DFT results

rev-vdW-DF2 run on dissociation of adsorbed RhF₆ into adsorbed RhF₅ and F on CH₃CH(CH₂)CH₃-precovered Al/Rh-terminated RhAl(110) (3.0 CH₃CH(CH₂)CH₃/nm²), 1.01 nm² cell (remark: further bonds break past the saddle) finished: Rh-F bond length in the transition state (breaking bond) = 2.40 angstrom, rigid-slab imaginary frequency at the first-order saddle point, given as a positive number = 19 cm^-1, total net Bader charge of the adsorbed species in the TS geometry = -3.16 e